First-principles data

Compound	Symmetry	Method	Remark	Result
Ni2PdO4	No. 65	r²SCAN+U shifted to the HSE06 gap	-	direct absorption onset at α = 1 μm⁻¹ 3.59 eV; calculated onset energy in excess of the band gap Eg 0.59 eV; direct absorption onset at α = 10 μm⁻¹ 3.73 eV; direct absorption coefficient at 589 nm 0.00 per μm; maximum theoretical PV efficiency for a 0.5-micrometer-thick absorber (direct absorption only) 0.8 %
TlAtCl4	No. 70	r²SCAN+rVV10	-	average Tl Bader charge 0.79 e; average At Bader charge 1.38 e; average Cl Bader charge -0.54 e
La2AuZn5	No. 63	DFT-r2SCAN	-	Re(ε) at 633 nm -7.2; dielectric loss factor ε″ at 633 nm wavelength 17
SrIr2InSn	No. 129	DFT-r2SCAN	-	imaginary part of the interband dielectric function at 0.5 eV 51; imaginary part of the interband dielectric function at 0.75 eV 55; imaginary part of the interband dielectric function at 1 eV 31; imaginary part of the interband dielectric function at 1.25 eV 26; imaginary part of the interband dielectric function at 1.5 eV 22; imaginary part of the interband dielectric function at 2 eV 18
KRhHF6	P1	r²SCAN shifted to the HSE06 gap	-	calculated onset energy in excess of the band gap Eg 0.01 eV; direct absorption onset at α = 10 μm⁻¹ 2.44 eV; direct absorption coefficient at 589 nm 0.00 per μm; maximum theoretical PV efficiency for a 0.5-micrometer-thick absorber (direct absorption only) 6.6 %
Ba2MgMo4(P2O7)4	No. 1	DFT-HSE06	-	calculated Eg (direct) 2.77 eV
Pd4Au3Zn	No. 139	DFT-r2SCAN	metallic, and in good metals electrons carry most of the heat	B/G 6.15; longitudinal speed of sound 3.62 km/s; vt 1.32 km/s; Debye sound velocity vD 1.50 km/s; θD 179 K; minimum lattice thermal conductivity 0.56 W/(m·K)
LiMnPaS4	No. 74	DFT-r2SCAN	-	mean local plus induced spin moment per Mn atom 5 Bohr magnetons
LiCeBi2	No. 129	r²SCAN+rVV10	-	resistivity–mean free path product along the worst axis 70.8 ×10⁻¹⁶ Ω m²
Mg6Sb5	No. 167	r²SCAN+rVV10	-	ΔEf -0.3 eV per atom
SrBi2Cu2O4Te2	I4/mmm	r²SCAN+rVV10	-	O-site Vzz 9.11 ×10²¹ V/m²; asymmetry parameter η of the O EFG tensor 0.85; absolute value of the nuclear quadrupole coupling constant of oxygen 5.64 MHz; position of the highest-frequency peak in the oxygen NQR spectrum 1.53 MHz; Te-site Vzz -22.2 ×10²¹ V/m²; asymmetry parameter η of the Te EFG tensor 0.00
InAlS3	No. 169	DFT-r2SCAN	-	average atomic basin volume of indium from Bader analysis 17.3 Å^3; average atomic basin volume of aluminum from Bader analysis 5.2 Å^3; average atomic basin volume of sulfur from Bader analysis 32.2 Å^3